HfRe2 (P63/mmc): calculated and measured properties

Lattice constant a. Calculations give 5.268 Å with DFT-PBE, 5.224 Å with DFT-PBEsol and 5.242 Å with DFT (r2SCAN). Experiment gives 5.239 Å (C14), 5.248 Å (C14) and 5.254 Å (C14).